DFT results

When a surface Hf atom (bonded to 6 O, and to N of the adsorbate; 1.8 Å below the adsorbate-free surface's top heavy atom; one of 2 alike) beside the adsorbed product of the step O-H* + ZrCp(NMe2)3 → O-Zr(C5H5)(NMe2)2* + HNMe2 on hydroxylated m-HfO2(-111) slab with 2.3 singly coordinated and 2.3 bridge-bonded OH groups per nm² of surface (coverage 0.76 per nm²) is calculated with HSE06 ΔSCF on r2SCAN+rVV10 geometries (remark: its lab check passed, but had no case like this; the product may have lower forms; less sure for a transition metal in a compound), the Hf 4f7/2 BE shift from the substrate signal is 0.02 eV.